Calculated properties

crystal; symmetry; theory; heat of formation [eV atom⁻¹]
Cd2Zn3STe4; R3m; r²SCAN+rVV10; -0.53